aqueous-phase H2O2 oxidation of the Si(SiH3)2(OH)-SiH3 cluster model of Si at its Si-Si bond, 3 further explicit waters, etchant at 1 mol/L, multistep oxidation
functional: DLPNO-CCSD(T)/CBS//B3LYP-D4 plus ωB97M-V/SMD solvation
remark: this method missed its lab check
ΔGRC relative to isolated reactants (T = 25 °C): 27.3 kJ/mol
Gibbs energy of the addition intermediate at 25 °C measured from the isolated reactants: 93.9 kJ/mol
Gibbs energy at 25 °C of the 2nd TS (forming bond Si–O, breaking bonds Si–Si and O–O, 3 hydrogen transfers) minus that of the separated reactants: 109.2 kJ/mol
G_rel of the product complex (25 °C, reference: infinitely separated reactants): -500.9 kJ/mol

Si-Ge bond breaking by F⁻(aq) in SiGe modeled as a Si(GeH3)2F-GeH3 cluster, 3 further explicit waters, etchant at 1 mol/L, associative path
functional: r²SCAN-D4/SMD//B3LYP-D4
remark: this method missed its lab check
ΔGRC relative to isolated reactants (T = 25 °C): 35.1 kJ/mol
Gibbs energy change from the separated reactants to the first intermediate (adduct) at 25 °C: 12.7 kJ/mol
G(TS2) − G(separated reactants) for the Si–Ge bond-breaking step at 25 °C: 46.1 kJ/mol
free energy of intermediate 2, with the bond cleaved and a new group on the centre, relative to the isolated reactants at 25 °C: 48.9 kJ/mol
relative free energy ΔG of the bond-cleaved intermediate Int3 bearing a new group on the centre at 25 °C (separated reactants taken as zero): 47.4 kJ/mol
TS4 Gibbs energy ΔG referenced to the separate reactants at 25 °C (transfer of hydrogen): 44.0 kJ/mol

OH⁻-induced Si–Si cleavage of SiF3-Si(SiH3)3 in water (cluster model for Si), 3 further explicit waters, etchant at 1 mol/L, associative path
functional: LC-ωPBE-D3(BJ)/SMD//B3LYP-D4
remark: this method missed its lab check
ΔGRC relative to isolated reactants (T = 25 °C): 46.5 kJ/mol
Gibbs energy change from the separated reactants to the first intermediate (adduct) at 25 °C: -71.4 kJ/mol
G(TS2) − G(separated reactants) for the Si–Si bond-breaking step at 25 °C: -16.0 kJ/mol
free energy of intermediate 2, with the bond cleaved and a new group on the centre, relative to the isolated reactants at 25 °C: -22.6 kJ/mol
relative free energy ΔG of the bond-cleaved intermediate Int3 bearing a new group on the centre at 25 °C (separated reactants taken as zero): -13.4 kJ/mol
TS4 Gibbs energy ΔG referenced to the separate reactants at 25 °C (transfer of hydrogen): -13.6 kJ/mol

the aqueous cleavage of the Si-O bond of Si(OSiH3)2(OH)-OSiH3 (a cluster model of SiO2) by HF with acetic acid, 3 further explicit waters, etchant at 1 mol/L, its parts already together, associative path
functional: PBE0-D3(BJ)/SMD//B3LYP-D4
remark: this method missed its lab check
ΔGRC relative to isolated reactants (T = 25 °C): 16.6 kJ/mol
first transition-state free energy with respect to infinitely separated reactants (silicon–fluorine bond formation and hydrogen transfer, 25 °C): 54.5 kJ/mol
Gibbs energy change from the separated reactants to the first intermediate (adduct) at 25 °C: 41.2 kJ/mol
Gibbs free energy change from the separated reactants to the second intermediate, an adduct, at 25 °C: 49.6 kJ/mol
G_rel of the product complex (25 °C, reference: infinitely separated reactants): 18.0 kJ/mol

Si–H bond cleavage in the silicon cluster model Si(SiH3)(OH)2-H by HF2⁻ in aqueous solution, 3 further explicit waters, etchant at 1 mol/L, associative path
functional: LC-ωPBE-D3(BJ)/SMD//B3LYP-D4
remark: this method missed its lab check
ΔGRC relative to isolated reactants (T = 25 °C): 11.0 kJ/mol
first transition-state free energy referenced to the reactants at infinite separation (silicon–fluorine bond formation, 25 °C): 53.4 kJ/mol
Gibbs energy of the addition intermediate at 25 °C measured from the isolated reactants: 30.4 kJ/mol
Gibbs free energy of TS2 (Si–H bond cleavage with H transfer) relative to the separated reactants at 25 °C: 55.7 kJ/mol
G_rel of the product complex (25 °C, reference: infinitely separated reactants): -78.1 kJ/mol

aqueous SiF3-OSi(OH)F2 + HF + H3O⁺ reaction (Si–O cleavage, SiO2 cluster model), 3 further explicit waters, etchant at 1 mol/L, its parts already together, associative path
functional: PBE0-D3(BJ)/SMD//B3LYP-D4
remark: this method missed its lab check
ΔGRC relative to isolated reactants (T = 25 °C): 26.9 kJ/mol
first transition-state free energy referenced to the reactants at infinite separation (silicon–fluorine bond formation, 25 °C): 43.0 kJ/mol
Gibbs energy change from the separated reactants to the first intermediate (adduct) at 25 °C: 18.7 kJ/mol
G_rel(TS2) at 25 °C (Si–O bond making, isolated reactants = 0): 41.1 kJ/mol
Gibbs free energy change from the separated reactants to the second intermediate, an adduct, at 25 °C: 36.0 kJ/mol
Gibbs free energy of the third intermediate (adduct) relative to the separated reactants at 25 °C: 39.5 kJ/mol

aqueous cleavage of the Si-C bond of Si(OH)3-CH2Cl (a cluster model of a low-k film, as made or after a plasma) by F⁻, 3 further explicit waters, etchant at 1 mol/L, associative path
functional: LC-ωPBE-D3(BJ)/SMD//B3LYP-D4
remark: this method missed its lab check
ΔGRC relative to isolated reactants (T = 25 °C): 13.6 kJ/mol
first transition-state free energy referenced to the reactants at infinite separation (silicon–fluorine bond formation, 25 °C): 51.6 kJ/mol
Gibbs energy of the addition intermediate at 25 °C measured from the isolated reactants: 43.1 kJ/mol
Gibbs energy at 25 °C of the second transition state, where the Si–C bond is cleaved and hydrogen is transferred, referenced to infinitely separated reactants: 146.5 kJ/mol
G_rel of the product complex (25 °C, reference: infinitely separated reactants): -60.7 kJ/mol

Mo-O bond breaking by Cl⁻(aq) in MoO3 modeled as a MoO2(OH)-OMoO2OH cluster, 3 further explicit waters, etchant at 1 mol/L, a path on which the metal first binds the new group
functional: ωB97M-V/SMD//B3LYP-D4
remark: this method missed its lab check; includes the metal's uptake of water; the metal may hold too few waters; forms with a further bridge, which can be much lower, were left out
ΔGRC relative to isolated reactants (T = 25 °C): -7.8 kJ/mol
first transition-state free energy referenced to the reactants at infinite separation (molybdenum–chlorine bond formation, 25 °C): 25.3 kJ/mol
intermediate free energy referenced to the free reactants (bond not yet broken, entering group other than water bonded to the metal, 25 °C): 9.0 kJ/mol
G_rel of the product complex (25 °C, reference: infinitely separated reactants): 12.3 kJ/mol

the aqueous cleavage of the Si-N bond of Si(NH2)3-N(SiH3)2 (a cluster model of silicon nitride) by OH⁻ with N(CH3)4⁺, 3 further explicit waters, etchant at 1 mol/L, its parts already together, associative path
functional: ωB97M-V/SMD//B3LYP-D4
remark: this method missed its lab check
ΔGRC relative to isolated reactants (T = 25 °C): 20.9 kJ/mol
first transition-state free energy referenced to the reactants at infinite separation (silicon–oxygen bond formation, 25 °C): 52.0 kJ/mol
Gibbs energy of the addition intermediate at 25 °C measured from the isolated reactants: 34.5 kJ/mol
ΔG_TS2 (Si-N breaking + H transfer, T = 25 °C, relative to the free reactants): 57.0 kJ/mol
G_rel of the product complex (25 °C, reference: infinitely separated reactants): -25.6 kJ/mol

reaction of liquid water with SiH(GeH3)2-H (a cluster model of SiGe) that breaks the Si-H bond, 3 further explicit waters, in pure water, direct path with no adduct
functional: PBE0-D3(BJ)/SMD//B3LYP-D4
remark: this method missed its lab check
ΔGRC relative to isolated reactants (T = 25 °C): 17.7 kJ/mol
activation free energy ΔG‡ for Si–H scission with Si–O bond formation and 4 H transfers at 25 °C (referenced to infinitely separated reactants): 123.1 kJ/mol
G_rel of the product complex (25 °C, reference: infinitely separated reactants): -24.5 kJ/mol

the aqueous oxidation of the Ge-Ge bond of GeH3-GeH3 (a cluster model of germanium) by H2O2, 3 further explicit waters, etchant at 1 mol/L, one-step oxidation
functional: ωB97M-V/SMD//B3LYP-D4
remark: this method missed its lab check
ΔGRC relative to isolated reactants (T = 25 °C): 28.9 kJ/mol
G_rel of the product complex (25 °C, reference: infinitely separated reactants): -331.2 kJ/mol

aqueous cleavage of the Si-C bond of Si(OH)3-CH2SiH3 (a cluster model of SiC or SiCO) by HF with H3O⁺, 3 further explicit waters, etchant at 1 mol/L, its parts already together, dissociative path
functional: ωB97M-V/SMD//B3LYP-D4
remark: this method missed its lab check
ΔGRC relative to isolated reactants (T = 25 °C): 25.9 kJ/mol
ΔG‡ of the first step (H transfer) measured from the separated reactants at 25 °C: 149.8 kJ/mol
Gibbs free energy change from the isolated reactants to the first intermediate, in which the bond remains intact, at 25 °C: 133.2 kJ/mol
second-intermediate free energy ΔG measured from the separate reactants at 25 °C (bond ruptured, nothing bound in its place): 114.9 kJ/mol
G_rel of the product complex (25 °C, reference: infinitely separated reactants): -83.0 kJ/mol

aqueous cleavage of the B-O bond of [B(OH)3-OSiH3]⁻ (a cluster model of borosilicate glass) by water, 3 further explicit waters, in pure water, dissociative path
functional: ωB97M-V/C-PCM//B3LYP-D4
remark: this method missed its lab check
ΔGRC relative to isolated reactants (T = 25 °C): -7.2 kJ/mol
Gibbs energy of the first transition state relative to the separated reactants (B-O breaks, 25 °C): 30.3 kJ/mol
ΔG(intermediate) vs. separated reactants (bond broken, site left vacant, 25 °C): -5.4 kJ/mol
G_rel(TS2) at 25 °C (B–O bond making, isolated reactants = 0): 31.8 kJ/mol
G_rel of the product complex (25 °C, reference: infinitely separated reactants): 7.1 kJ/mol

aqueous cleavage of the Si-As bond of Si(OH)3-AsH2 (a cluster model of arsenic-doped silicon) by water, 3 further explicit waters, in pure water, associative path
functional: ωB97M-V/SMD//B3LYP-D4
remark: this method missed its lab check
ΔGRC relative to isolated reactants (T = 25 °C): 10.8 kJ/mol
Gibbs energy change from the separated reactants to the first intermediate (adduct) at 25 °C: 58.9 kJ/mol
G(TS2) − G(separated reactants) for the Si–As bond-breaking step at 25 °C: 72.9 kJ/mol
free energy of intermediate 2, with the bond cleaved and a new group on the centre, relative to the isolated reactants at 25 °C: 65.3 kJ/mol
G_rel of the product complex (25 °C, reference: infinitely separated reactants): -68.1 kJ/mol

the aqueous cleavage of the Si-F bond of Si(SiH3)3-F (a cluster model of silicon after a halogen's etch) by OH⁻, 1 further explicit water, etchant at 1 mol/L, associative path
functional: PBE0-D3(BJ)/SMD//B3LYP-D4
remark: this method missed its lab check; with so few waters the separated reactants lie too high, so the etchant seems too reactive
ΔGRC relative to isolated reactants (T = 25 °C): 27.7 kJ/mol
Gibbs energy of the addition intermediate at 25 °C measured from the isolated reactants: -32.5 kJ/mol
G(TS2) − G(separated reactants) for the Si–F bond-breaking step at 25 °C: -30.7 kJ/mol
G_rel of the product complex (25 °C, reference: infinitely separated reactants): -56.8 kJ/mol

H2PO4⁻-assisted hydrolysis of the Si–O bond in SiF3-OSiH3 (SiO2 cluster model) in aqueous solution, 3 further explicit waters, etchant at 1 mol/L, associative path
functional: ωB97M-V/C-PCM//B3LYP-D4
remark: this method missed its lab check
ΔGRC relative to isolated reactants (T = 25 °C): 24.8 kJ/mol
first transition-state free energy referenced to the reactants at infinite separation (silicon–oxygen bond formation, 25 °C): 34.9 kJ/mol
Gibbs energy change from the separated reactants to the first intermediate (adduct) at 25 °C: 5.5 kJ/mol
Gibbs free energy change from the separated reactants to the second intermediate, an adduct, at 25 °C: -19.5 kJ/mol
Gibbs free energy of the third intermediate (adduct) relative to the separated reactants at 25 °C: 11.8 kJ/mol
fourth transition-state free energy with respect to infinitely separated reactants (silicon–oxygen bond cleavage, 25 °C): 29.2 kJ/mol

aqueous cleavage of the Hf-O bond of HfF3-OSi(OH)3 (a cluster model of a silicate of Hf) by water, 3 further explicit waters, in pure water, hydrolysis
functional: LC-ωPBE-D3(BJ)/SMD//B3LYP-D4
remark: this method missed its lab check; includes the metal's uptake of water; the metal may hold too few waters; forms with a further bridge, which can be much lower, were left out
ΔGRC relative to isolated reactants (T = 25 °C): -85.3 kJ/mol
G_rel of the product complex (25 °C, reference: infinitely separated reactants): -58.3 kJ/mol

the aqueous cleavage of the Hf-O bond of Hf(OH)3-OZr(OH)3 (a cluster model of doped or mixed HfO2) by F⁻, 3 further explicit waters, etchant at 1 mol/L, a path on which the metal first binds the new group
functional: ωB97M-V/C-PCM//B3LYP-D4
remark: this method missed its lab check; includes the metal's uptake of water; the metal may hold too few waters; forms with a further bridge, which can be much lower, were left out
ΔGRC relative to isolated reactants (T = 25 °C): -61.5 kJ/mol
first transition-state free energy referenced to the reactants at infinite separation (hafnium–fluorine bond formation, 25 °C): -53.3 kJ/mol
free energy of intermediate 1 (bond not yet cleaved, new ligand other than water bound to the metal) at 25 °C with respect to the separated reactants: -144.0 kJ/mol
free energy at 25 °C of the second activated complex (2 hydrogen transfers) relative to the sum of the individual reactant free energies: -106.3 kJ/mol
ΔG(separated reactants → Int2) at 25 °C, with the bond still intact and a new ligand other than water on the metal: -145.6 kJ/mol
G_rel of the 3rd TS (Hf-O bond-breaking step, T = 25 °C, zero at isolated reactants): -73.3 kJ/mol

the aqueous cleavage of the Si-N bond of Si(OSiH3)2(NH2)-NHSiH3 (a cluster model of silicon oxynitride) by water (helped by H3PO4), 3 further explicit waters, etchant at 1 mol/L, associative path
functional: PBE0-D3(BJ)/SMD//B3LYP-D4
remark: this method missed its lab check
ΔGRC relative to isolated reactants (T = 25 °C): -0.7 kJ/mol
first transition-state free energy referenced to the reactants at infinite separation (silicon–oxygen bond formation, 25 °C): 15.7 kJ/mol
Gibbs energy change from the separated reactants to the first intermediate (adduct) at 25 °C: -23.6 kJ/mol
TS2 free energy referenced to the free reactants (H-transfer step, T = 25 °C): 12.7 kJ/mol
Gibbs free energy change from the separated reactants to the second intermediate, an adduct, at 25 °C: -20.2 kJ/mol
Gibbs energy ΔG of transition state 3 (silicon–oxygen bond formation) at 25 °C with respect to the reactants at infinite separation: 11.0 kJ/mol

H3O⁺-mediated Sc–O bond hydrolysis in Sc(OH)F(H2O)–OSc(OH)2(H2O) (Sc2O3 cluster model) in aqueous solution, 3 further explicit waters, etchant at 1 mol/L, hydrolysis
functional: ωB97M-V/SMD//B3LYP-D4
remark: this method missed its lab check; includes the metal's uptake of water; the metal may hold too few waters; forms with a further bridge, which can be much lower, were left out
ΔGRC relative to isolated reactants (T = 25 °C): -114.9 kJ/mol
Gibbs free energy of activation for Sc–O bond cleavage at 25 °C relative to the separated reactants: -54.6 kJ/mol
G_rel of the product complex (25 °C, reference: infinitely separated reactants): -64.1 kJ/mol

Ge–Si bond breaking mediated by two HF in the SiGe model compound GeH2(SiH3)-SiH3 in water, 3 further explicit waters, etchant at 1 mol/L, its parts already together, direct path with no adduct
functional: ωB97M-V/SMD//B3LYP-D4
remark: this method missed its lab check
ΔGRC relative to isolated reactants (T = 25 °C): 31.2 kJ/mol
G(TS) − G(separated reactants) for Ge–F bond making, Ge–Si bond breaking and 4 H transfers at 25 °C: 178.8 kJ/mol
G_rel of the product complex (25 °C, reference: infinitely separated reactants): 19.7 kJ/mol

aqueous cleavage of the Ge-O bond of GeH2(GeH3)-OH (a cluster model of germanium) by HF2⁻, 3 further explicit waters, etchant at 1 mol/L, associative path
functional: ωB97M-V/C-PCM//B3LYP-D4
remark: this method missed its lab check
ΔGRC relative to isolated reactants (T = 25 °C): 23.1 kJ/mol
Gibbs energy of the addition intermediate at 25 °C measured from the isolated reactants: 25.9 kJ/mol
G_rel of the product complex (25 °C, reference: infinitely separated reactants): 9.3 kJ/mol

aqueous cleavage of the Ge-H bond of GeH(GeH3)2-H (a cluster model of germanium) by HF with acetic acid, 3 further explicit waters, etchant at 1 mol/L, its parts already together, direct path with no adduct
functional: ωB97M-V/C-PCM//B3LYP-D4
remark: this method missed its lab check
ΔGRC relative to isolated reactants (T = 25 °C): 38.4 kJ/mol
activation free energy ΔG‡ for Ge–H scission with Ge–F bond formation and 5 H transfers at 25 °C (referenced to infinitely separated reactants): 146.0 kJ/mol
G_rel of the product complex (25 °C, reference: infinitely separated reactants): 11.0 kJ/mol

Si–Br bond cleavage in SiH3-Br by F⁻ in aqueous solution, 3 further explicit waters, etchant at 1 mol/L, associative path
functional: PBE0-D3(BJ)/SMD//B3LYP-D4
remark: this method missed its lab check
ΔGRC relative to isolated reactants (T = 25 °C): 30.7 kJ/mol
Gibbs energy of the addition intermediate at 25 °C measured from the isolated reactants: -30.8 kJ/mol
G_rel of the product complex (25 °C, reference: infinitely separated reactants): -48.5 kJ/mol

aqueous cleavage of the Si-B bond of SiH2(OH)-BH3⁻ (a cluster model of boron-doped silicon) by water, 3 further explicit waters, in pure water, direct path with no adduct
functional: ωB97M-V/SMD//B3LYP-D4
remark: this method missed its lab check
ΔGRC relative to isolated reactants (T = 25 °C): 15.8 kJ/mol
ΔG‡ of the first step (H transfer) measured from the separated reactants at 25 °C: 146.5 kJ/mol
Gibbs energy of the uncleaved intermediate referenced to infinitely separated reactants at 25 °C: 43.5 kJ/mol
Gibbs energy of the second transition state relative to the separated reactants (Si-O forms and Si-B breaks, 25 °C): 54.2 kJ/mol
G_rel of the product complex (25 °C, reference: infinitely separated reactants): -81.1 kJ/mol

reaction of the F⁻ anion with the silicon nitride model compound Si(NH2)3-NH2 to break the Si–N bond under aqueous conditions, 3 further explicit waters, etchant at 1 mol/L, associative path
functional: r²SCAN-D4/SMD//B3LYP-D4
remark: this method missed its lab check
ΔGRC relative to isolated reactants (T = 25 °C): 18.8 kJ/mol
first transition-state free energy referenced to the reactants at infinite separation (silicon–fluorine bond formation, 25 °C): 67.3 kJ/mol
Gibbs energy change from the separated reactants to the first intermediate (adduct) at 25 °C: 44.4 kJ/mol
TS2 free energy referenced to the free reactants (H-transfer step, T = 25 °C): 39.4 kJ/mol
Gibbs free energy change from the separated reactants to the second intermediate, an adduct, at 25 °C: 28.1 kJ/mol
G_rel of the 3rd TS (Si-N bond-breaking step, T = 25 °C, zero at isolated reactants): 54.1 kJ/mol

reaction in which H2PO4⁻ helps water split the Si–N bond of the silicon nitride model fragment Si(NH2)2F-NHSiH3 in an aqueous medium, 3 further explicit waters, etchant at 1 mol/L, associative path
functional: ωB97M-V/SMD//B3LYP-D4
remark: this method missed its lab check
ΔGRC relative to isolated reactants (T = 25 °C): 14.6 kJ/mol
first transition-state free energy referenced to the reactants at infinite separation (silicon–oxygen bond formation, 25 °C): 37.9 kJ/mol
Gibbs energy change from the separated reactants to the first intermediate (adduct) at 25 °C: 24.5 kJ/mol
Gibbs free energy change from the separated reactants to the second intermediate, an adduct, at 25 °C: 14.2 kJ/mol
Gibbs free energy of the third intermediate (adduct) relative to the separated reactants at 25 °C: -30.8 kJ/mol
TS4 Gibbs energy ΔG referenced to the separate reactants at 25 °C (transfer of hydrogen): -23.2 kJ/mol

wet-etch step in which NH3 in water breaks the Si–Si bond of the SiH3-SiH3 model of silicon, 3 further explicit waters, etchant at 1 mol/L, direct path with no adduct
functional: ωB97M-V/SMD//B3LYP-D4
remark: this method missed its lab check
ΔGRC relative to isolated reactants (T = 25 °C): 29.1 kJ/mol
Gibbs free energy of the intermediate (bond cleaved, new group on the central atom) relative to the separated reactants at 25 °C: 128.9 kJ/mol
free energy at 25 °C of the second activated complex (2 hydrogen transfers) relative to the sum of the individual reactant free energies: 143.9 kJ/mol
G_rel of the product complex (25 °C, reference: infinitely separated reactants): -41.5 kJ/mol

OH⁻-induced splitting of Si(OH)3-OSi(OH)3 (SiO2 model cluster) at its Si–O bond under aqueous conditions, 4 further explicit waters, etchant at 1 mol/L, associative path
functional: LC-ωPBE-D3(BJ)/SMD//B3LYP-D4
remark: this method missed its lab check
ΔGRC relative to isolated reactants (T = 25 °C): -32.4 kJ/mol
G(TS1) − ΣG(isolated reactants) at 25 °C (Si–O bond formation and 2 H transfers): 32.5 kJ/mol
Gibbs energy of the addition intermediate at 25 °C measured from the isolated reactants: 7.2 kJ/mol
G(TS2) − G(separated reactants) for the Si–O bond-breaking step at 25 °C: 27.2 kJ/mol
G_rel of the product complex (25 °C, reference: infinitely separated reactants): -10.2 kJ/mol

wet-etch step in which H3PO4 in water breaks the Ge-O bond of Ge(OH)2F-OSiH3 (cluster model of the oxide formed on SiGe), 3 further explicit waters, etchant at 1 mol/L, associative path
functional: ωB97M-V/C-PCM//B3LYP-D4
remark: this method missed its lab check
ΔGRC relative to isolated reactants (T = 25 °C): 15.3 kJ/mol
first transition-state free energy referenced to the reactants at infinite separation (germanium–oxygen bond formation, 25 °C): 15.4 kJ/mol
Gibbs energy change from the separated reactants to the first intermediate (adduct) at 25 °C: -4.2 kJ/mol
TS2 free energy referenced to the free reactants (H-transfer step, T = 25 °C): 16.2 kJ/mol
Gibbs free energy change from the separated reactants to the second intermediate, an adduct, at 25 °C: 14.3 kJ/mol
G_rel of the 3rd TS (Ge-O bond-breaking step, T = 25 °C, zero at isolated reactants): 51.3 kJ/mol

SiH2(SiH3)-Cl + OH⁻ (Si-Cl cleavage in water, cluster model of halogen-etched Si), 3 further explicit waters, etchant at 1 mol/L, direct path with no adduct
functional: LC-ωPBE-D3(BJ)/SMD//B3LYP-D4
remark: this method missed its lab check
ΔGRC relative to isolated reactants (T = 25 °C): 30.4 kJ/mol
G_rel of the product complex (25 °C, reference: infinitely separated reactants): -77.6 kJ/mol

the aqueous oxidation of the Ge-Si bond of Ge(SiH3)(OH)2-SiH3 (a cluster model of SiGe) by HO2⁻, 4 further explicit waters, etchant at 1 mol/L, multistep oxidation
functional: r²SCAN-D4/SMD//B3LYP-D4
remark: this method missed its lab check
ΔGRC relative to isolated reactants (T = 25 °C): -1.5 kJ/mol
first transition-state free energy referenced to the reactants at infinite separation (silicon–oxygen bond formation, 25 °C): 18.9 kJ/mol
Gibbs energy of the uncleaved intermediate referenced to infinitely separated reactants at 25 °C: 5.7 kJ/mol
Gibbs energy of the second transition state relative to the separated reactants (Ge-O forms, Ge-Si breaks, O-O breaks and H transfer, 25 °C): -6.4 kJ/mol
G_rel of the product complex (25 °C, reference: infinitely separated reactants): -458.8 kJ/mol